First-principles data

tetragonal La2MnPd4Ge3 [P-4m2, #115]; r2SCAN; bulk elastic modulus 112 GPa